Q: What does r²SCAN+rVV10 give for Fe_3 on Ru(0001) with every fcc hollow filled by H (lowest-energy motif found, surface reactions not excluded) (remark: it reacts with the surface, and a lower structure may well be missing)?
A: The shortest Fe-Fe distance in the cluster is 2.31 angstrom, the shortest adsorbate–H(surface) distance is 1.69 angstrom, the Σq_Bader over the cluster atoms is 1.86 e, the cluster net spin magnetic moment from Hirshfeld analysis is 9.1 μ_B and the metal–support adhesion energy of the whole cluster, with the free cluster held in its adsorbed shape (positive if bound) is 7.96 eV.